First-principles data

## AgScP$_2$Se$_6$ (P$\bar{3}$1c)
r²SCAN+rVV10 results
density ρ: 4.71 g/cm³
signed distance to the hull of all other phases (positive above): -55 meV/atom
E$_{coh}$ per atom: 3.70 eV per atom

## CeTiGe (P4/nmm)
DFT (PBE) results
enthalpy of formation: -0.58 eV per atom

## LaBiFe$_2$O$_6$ (R3)
r²SCAN+rVV10 results
density ρ: 7.63 g/cm³
signed distance to the hull of all other phases (positive above): 10 meV/atom
E$_{coh}$ per atom: 5.56 eV per atom

## KSi$_2$N$_3$ (C2/c)
an optimally tuned hybrid results
calculated E$_{gap}$: 6.10 eV